Simulation summary

the gas-phase dissociative ionization e⁻ + SiHBr → SiBr + H⁺ + 2 e⁻ by PBE0-D3(BJ)//ωB97X-D3(BJ) (remark: not checked against measurements) -> thermochemical threshold energy at 0 K 16.56 eV
gas-phase dissociative electron attachment e⁻ + SnMe3(NC4H8) → SnMe2(NC4H8)⁻ + CH3, ligand: pyrrolidino by ωB97M-V//ωB97X-D3(BJ) (remark: not checked against measurements) -> thermochemical threshold energy at 0 K 1.11 eV